BaAu10Bi (Pmmm) by r2SCAN (remark: metallic, and in good metals electrons carry most of the heat) -> ratio of bulk modulus to shear modulus 4.01, longitudinal sound velocity 3.08 km/s, S-wave velocity V_S 1.33 km/s, average speed of sound 1.50 km/s, Debye temperature (Θ_D) 161 K, κ_ph,min 0.41 W/(m·K)
Rb2Sb2Se3S (P1) by r²SCAN+rVV10 -> ratio of bulk modulus to shear modulus 2.49, longitudinal sound velocity 2.41 km/s, S-wave velocity V_S 1.23 km/s, average speed of sound 1.38 km/s, Debye temperature (Θ_D) 126 K, κ_ph,min 0.26 W/(m·K)
PtCu2Zn (P4/mmm) by r2SCAN (remark: metallic, and in good metals electrons carry most of the heat) -> ratio of bulk modulus to shear modulus 2.48, longitudinal sound velocity 4.71 km/s, S-wave velocity V_S 2.41 km/s, average speed of sound 2.70 km/s, Debye temperature (Θ_D) 343 K, κ_ph,min 0.97 W/(m·K)
Hf3Ni2Pd2As4 (Pm) by r2SCAN (remark: metallic, and in good metals electrons carry most of the heat) -> ratio of bulk modulus to shear modulus 2.26, longitudinal sound velocity 4.66 km/s, S-wave velocity V_S 2.46 km/s, average speed of sound 2.75 km/s, Debye temperature (Θ_D) 319 K, κ_ph,min 0.81 W/(m·K)
YCr6Si6 (Amm2) by r2SCAN (remark: metallic, and in good metals electrons carry most of the heat) -> ratio of bulk modulus to shear modulus 0.82, longitudinal sound velocity 6.74 km/s, S-wave velocity V_S 4.60 km/s, average speed of sound 5.01 km/s, Debye temperature (Θ_D) 617 K, κ_ph,min 1.5 W/(m·K)
Sc2Al (P6_3/mmc) by r2SCAN (remark: metallic, and in good metals electrons carry most of the heat) -> ratio of bulk modulus to shear modulus 1.45, longitudinal sound velocity 6.82 km/s, S-wave velocity V_S 4.09 km/s, average speed of sound 4.52 km/s, Debye temperature (Θ_D) 486 K, κ_ph,min 1.1 W/(m·K)
NbNi9Si2 (P4/mmm) by r2SCAN (remark: metallic, and in good metals electrons carry most of the heat) -> ratio of bulk modulus to shear modulus 2.17, longitudinal sound velocity 6.66 km/s, S-wave velocity V_S 3.56 km/s, average speed of sound 3.97 km/s, Debye temperature (Θ_D) 532 K, κ_ph,min 1.6 W/(m·K)
Y2ScPtAu2In3 (Amm2) by r2SCAN (remark: metallic, and in good metals electrons carry most of the heat) -> ratio of bulk modulus to shear modulus 2.39, longitudinal sound velocity 4.01 km/s, S-wave velocity V_S 2.08 km/s, average speed of sound 2.33 km/s, Debye temperature (Θ_D) 249 K, κ_ph,min 0.59 W/(m·K)
CdS (cadmium sulfide) (P6_3mc) by r²SCAN+rVV10 -> ratio of bulk modulus to shear modulus 3.92, longitudinal sound velocity 4.20 km/s, S-wave velocity V_S 1.83 km/s, average speed of sound 2.07 km/s, Debye temperature (Θ_D) 210 K, κ_ph,min 0.51 W/(m·K) [observed: CdS (hexagonal, point group 6mm, P63mc): longitudinal speed of sound = 4500 m/s (single crystal, extensional mode), transverse speed of sound = 1800 m/s (single crystal, shear mode); CdS (wurtzite, P63mc): Debye temperature = 215 K (calorimetric, low-temperature limit)]
spinel zinc rhodium oxide by r2SCAN -> ratio of bulk modulus to shear modulus 3.20, longitudinal sound velocity 6.29 km/s, S-wave velocity V_S 2.96 km/s, average speed of sound 3.33 km/s, Debye temperature (Θ_D) 445 K, κ_ph,min 1.4 W/(m·K)
MgPd4Zn8 (I4/mmm) by r2SCAN (remark: metallic, and in good metals electrons carry most of the heat) -> ratio of bulk modulus to shear modulus 3.00, longitudinal sound velocity 4.45 km/s, S-wave velocity V_S 2.14 km/s, average speed of sound 2.40 km/s, Debye temperature (Θ_D) 287 K, κ_ph,min 0.78 W/(m·K)
AgAu2O4 (I4_1/a) by r2SCAN -> ratio of bulk modulus to shear modulus 2.50, longitudinal sound velocity 4.02 km/s, S-wave velocity V_S 2.05 km/s, average speed of sound 2.30 km/s, Debye temperature (Θ_D) 292 K, κ_ph,min 0.82 W/(m·K)
Na3InCl6 (P-31c) by r²SCAN+rVV10 -> ratio of bulk modulus to shear modulus 2.55, longitudinal sound velocity 3.64 km/s, S-wave velocity V_S 1.85 km/s, average speed of sound 2.07 km/s, Debye temperature (Θ_D) 211 K, κ_ph,min 0.48 W/(m·K)
Mg3FeO6 (R-3) by r²SCAN+U (remark: metallic, and in good metals electrons carry most of the heat) -> ratio of bulk modulus to shear modulus 2.85, longitudinal sound velocity 7.53 km/s, S-wave velocity V_S 3.68 km/s, average speed of sound 4.13 km/s, Debye temperature (Θ_D) 566 K, κ_ph,min 1.8 W/(m·K)
TiCrGeC (P-3m1) by r2SCAN (remark: metallic, and in good metals electrons carry most of the heat) -> ratio of bulk modulus to shear modulus 1.56, longitudinal sound velocity 6.98 km/s, S-wave velocity V_S 4.11 km/s, average speed of sound 4.55 km/s, Debye temperature (Θ_D) 581 K, κ_ph,min 1.6 W/(m·K)
Ca2ZrF8 (I-42m) by r2SCAN -> ratio of bulk modulus to shear modulus 2.98, longitudinal sound velocity 6.11 km/s, S-wave velocity V_S 2.94 km/s, average speed of sound 3.31 km/s, Debye temperature (Θ_D) 411 K, κ_ph,min 1.2 W/(m·K)